HfCuCd (space group P4/nmm) was studied in r2SCAN, where its formation enthalpy equals 0.15 eV/atom.
Ba₂Au₄ZnGaIn₂ (space group No. 21) was studied in PET-MAD-S 1.6 (machine-learned potential), where its formation enthalpy equals -0.61 eV/atom.
Within PBEsol, In₂GaPBi₂ (space group No. 156) is found to have a formation enthalpy of 0.03 eV/atom.
Within HSE06, Ba₂MgAl₇ (space group No. 115) is found to have a formation enthalpy of -0.27 eV/atom.
Sc₇AlN₈ (space group No. 139) was studied in r2SCAN, where its formation enthalpy equals -2.04 eV/atom.
SnHfSSe3 (space group P3m1) was studied in PET-OMat-S+D3(BJ) (machine-learned potential), where its formation enthalpy equals -0.89 eV/atom.
Within PBEsol, Ti₂BTe (space group No. 166) is found to have a formation enthalpy of -0.60 eV/atom.
CaCu2Al (space group R-3m) was studied in rev-vdW-DF2 (remark: doubtful: it includes the strain energy of another functional's geometry), where its formation enthalpy equals -0.27 eV/atom.
Within r2SCAN, RbSrIrH₆ (space group No. 216) is found to have a formation enthalpy of -0.60 eV/atom.
Within HSE06, MgY₃N (space group No. 47) is found to have a formation enthalpy of -0.73 eV/atom.
Ag₃Co (space group No. 139) was studied in PET-OMat-S (machine-learned potential) (remark: not the ground state), where its formation enthalpy equals 0.33 eV/atom.
ScZrCdZn (space group No. 99) was studied in PBEsol, where its formation enthalpy equals -0.28 eV/atom.
Within PBEsol, Hf3TiRu2Pt2Sb4 (space group C2) is found to have a formation enthalpy of -0.80 eV/atom.
Within WC, KSc₂NbO₆ (space group No. 12) (remark: doubtful: it includes the strain energy of another functional's geometry) is found to have a formation enthalpy of -2.97 eV/atom.
RuRh₂ (space group No. 71) was studied in PBEsol, where its formation enthalpy equals 0.01 eV/atom.
Ga₂GeSe (space group No. 122) was studied in PBEsol+D3(BJ), where its formation enthalpy equals -0.23 eV/atom.
Within revTPSS, GaNbO4 (space group P21212) (remark: doubtful: it includes the strain energy of another functional's geometry) is found to have a formation enthalpy of -2.26 eV/atom.
TiVMo₂O₆ (space group No. 146) was studied in r2SCAN (remark: doubtful), where its formation enthalpy equals -2.33 eV/atom.
Within HSE06, Mg₂PdAl (space group No. 194) (remark: doubtful: it includes the strain energy of another functional's geometry) is found to have a formation enthalpy of -0.59 eV/atom.
Within PBEsol, GaBP₂ (space group No. 160) is found to have a formation enthalpy of -0.16 eV/atom.
Within HSE06, SrAuGa₂Sn (space group No. 44) (remark: doubtful: it includes the strain energy of another functional's geometry) is found to have a formation enthalpy of -0.51 eV/atom.
Zr₂PtAl₃ (space group No. 156) was studied in BLYP, where its formation enthalpy equals -0.33 eV/atom.
Within r2SCAN-L, AgNi₂Si (space group No. 140) (remark: doubtful: it includes the strain energy of another functional's geometry) is found to have a formation enthalpy of -0.02 eV/atom.
Within PET-OMat-S (machine-learned potential), Li₂Be₂PAs (space group No. 99) is found to have a formation enthalpy of -0.54 eV/atom.
Within PBEsol, La₃AlC (space group No. 221) is found to have a formation enthalpy of -0.17 eV/atom.
Zn₅SeTe₄ (space group No. 44) was studied in PBEsol, where its formation enthalpy equals -0.44 eV/atom.
Within HSE06, V₂Ga₃ (space group No. 12) is found to have a formation enthalpy of -0.23 eV/atom.
Pb₂ZnO₃ (space group No. 71) was studied in BEEF-vdW, where its formation enthalpy equals -1.05 eV/atom.
ZrNbAlGa₃ (space group No. 160) was studied in r2SCAN, where its formation enthalpy equals -0.43 eV/atom.
Co₃In₂B₂ (space group No. 65) was studied in PBEsol, where its formation enthalpy equals -0.07 eV/atom.
Within WC, PtAu₂Zn (space group No. 123) is found to have a formation enthalpy of -0.26 eV/atom.
Within PET-MAD-S 1.6 (machine-learned potential), Ti₃Mo₅ (space group No. 69) is found to have a formation enthalpy of -0.12 eV/atom.